First-principles data

Crystal, Symmetry, System, Functional, Remark, Result
cubic ZnSe, -, -, PBEsol (partly with r2SCAN force constants) + Boltzmann transport (3- and 4-phonon scattering), only informally compared with measurements, "κL (300 K, isotopically pure) 19.1 W/m-K"
an O vacancy in amorphous In-Ga oxide (In:Ga = 1:5), -, 180-atom sample no. 8, DFT (r2SCAN), a learned potential made the glass; not checked against measurements, "long-range diffusion barrier relative to the most stable site, q = +2 1.52 eV"
elementary step SiF₃* + * → SiF₂* + F* on C54-TiSi₂(111) with Si termination, -, -, rev-vdW-DF2, this method missed its lab check; the top lies below the separated reactants or products, reaction barrier measured from the adsorbed reactant 0.44 eV
beta-Si₃N₄, -, "defect pair of antisite Si on the N sublattice and a N vacancy defect (Si_N–Vac_N), charge 0, on the N site with 3 Si at 1.73 Å and the N site with 3 Si at 1.73 to 1.74 Å, atom: Si with 4 Si at 2.14 to 2.33 Å, part of the defect", DFT (r2SCAN), leaves out electrons in basins with no nucleus, ground-state q_Bader(Si) 1.11 e; change in Si Bader charge relative to the perfect crystal -1.97 e
tetragonal CuAl₂ intermetallic, I4/mcm, "O interstitial migration, top of the minimum-energy path for diffusion along [001], 3 Al in the first coordination shell of O", DFT (r2SCAN), -, "ħω of O (softer of two modes perpendicular to the path, fixed host) 43 meV; ħω of O (stiffer of two modes perpendicular to the path, fixed host) 89 meV"
HI on I/Rh(111) at an I precoverage of 6.0 atoms/nm², -, in-plane cell area 1.01 nm², rev-vdW-DF2, this method missed its lab check on clean surfaces; an adsorbed state may be short-lived, adsorption energy penalty vs. the clean surface (positive = weaker binding) 0.19 eV
amorphous phase of In-Ga-Zn-O with 3:1:2 cation stoichiometry, -, "In atom (bonded to 6 O at 2.07 to 2.55 Å), defect-free, melt-quenched sample 1", HSE06 on r2SCAN geometries, "such values missed their lab check, which had only other elements; a learned potential made the glass", ¹¹⁵In C_Q -356 MHz
"(2×1)-reconstructed Si(100) surface with one Si–OH and one Si–H per dimer, all Si–OH on the same side of the row", -, "C atom (bonded to 3 H and O; one of 4 alike) of intact adsorbed Hf(OMe)4, θ = 0.85 nm⁻²", HSE06 ΔSCF on r2SCAN+rVV10 geometries, not checked against measurements, C 1s core-electron binding energy shift (ΔCEBE) from C bonded to 3 H and O in an isolated Hf(OMe)4 molecule -1.14 eV